{"compound": "Cl8Cr2Se", "space_group": "No. 12", "method": "r²SCAN+rVV10", "atomic volume [Å³ per atom]": 24.0}
{"compound": "IrMnRh", "space_group": "No. 123", "method": "r2SCAN", "atomic volume [Å³ per atom]": 13.6}